First-principles data

When the (11-20) surface of Li4SrAs2 (R-3m) (6.6 Å film) is calculated with PBEsol, the E_vac − E_CBM is 3.36 eV. We ran r2SCAN on the neutral point defect Vac_Sc (11-fold site) in orthorhombic Sc₅Pd₂As (Fmmm) (32-atom cell) and found that its average DOS within approximately ±0.4 eV of the Fermi level is 0.860 states/eV per atom. We ran TM on the (10-10) surface of MgHfAs2 (R-3m) (4.4 Å film) and found that its WF is 4.52 eV. We ran HISS on rhombohedral Rb₄MnBr₆ (R3̄c) and found that its theoretical largest spacing between adjacent energy levels near the Fermi level is 5.042 eV, its theoretical gap between the highest occupied and lowest unoccupied levels is 5.042 eV and its highest spin moment of any atom is 4.722 μ_B. When tetragonal Ir₅Co₄ (I4/mmm) is calculated with r2SCAN+rVV10 (remark: not the ground state), the magnetic moment per atom is 1.00 Bohr magnetons per atom. We ran PBEsol on the neutral point defect Vac_Ba in tetragonal Ba₂GaBi₅ (I4mm) (32-atom cell, from the pure elements) and found that its ΔE_f is 2.79 eV. When the (010) surface plane of monoclinic ordered Ga₁.₅Al₀.₅NAs (Cm) (8.9 Å film) is calculated with PBEsol, the valence band maximum below the vacuum level is 4.65 eV. When the (101) surface plane of tetragonal La₂Ni₂O₅ (P4₂/m) (8.3 Å film) is calculated with HSE06, the theoretical E_g (direct) is 2.566 eV. When the (010) surface plane of orthorhombic HfMoN₂ (Pnma) (6.0 Å film) is calculated with HSE06 (remark: doubtful: it includes the strain energy of another functional's geometry), the surface energy γ is 2.44 J/m^2. We ran r2SCAN+D4 on the neutral point defect Oᵢ in orthorhombic ordered In₀.₅Ga₀.₅As₀.₅Sb₀.₅ (P222₁) (32-atom cell, from the pure elements) and found that its ΔE_f is -1.39 eV. We ran r2SCAN+SOC on tetragonal MgSc₂Ir (P4/mmm) (remark: doubtful) and found that its average electron speed at the Fermi level is 4.263 10⁵ m/s. When trigonal BaYZn₂Ge₂ (P3̄m1) is calculated with HSE06, the theoretical band gap is 0.00 eV.